Computed values

DyAlO3 in Pnma, orthorhombic | HISS | calculated E_gap 7.32 eV
Ba2YMoO6 in Fm-3m, cubic, (110) face, 11.8 Å thin film | DFT-LDA | calculated E_gap 0.00 eV